PBEsol on r2SCAN+rVV10 geometries gives a polar o-phase (Pca21) HfO<sub>2</sub> (101) film with 8 layers of metal ions and vacuum on both sides (top and bottom surfaces each with 1 adsorbed H<sub>2</sub>O per 36 Å² cell, polar direction c) (remark: not checked against measurements) an energy of the parent bulk crystal relative to the bulk monoclinic (P21/c) phase of 60.0 meV per cation. PBEsol on r2SCAN+rVV10 geometries predicts that an unsupported 8-cation-layer ZrO<sub>2</sub> (112) slab cleaved from the tetragonal P42/nmc phase (Miller indices referred to a 3.6 × 3.6 × 5.2 Å cell, 3 HF adsorbed per 37 Å² surface cell on each side) (remark: not checked against measurements) has an energy of the parent bulk crystal relative to the bulk monoclinic (P21/c) phase of 78.7 meV per cation. PBEsol on r2SCAN+rVV10 geometries gives a polar o-phase (Pca21) Hf<sub>0.5</sub>Zr<sub>0.5</sub>O<sub>2</sub> (001) film with 6 layers of metal ions and vacuum on both sides (slab with 2 H<sub>2</sub>O taken up per side in a 26 Å² cell, c as the polar axis, Hf planes alternating with Zr planes, positive/negative faces defined as cut) (remark: not checked against measurements) an energy of the parent bulk crystal relative to the bulk monoclinic (P21/c) phase of 55.8 meV per cation.